DFT results

crystal, space group, method, calculated energy gap [eV]
Al2MgTe4, "P-3m1, No. 164", r²SCAN, 1.17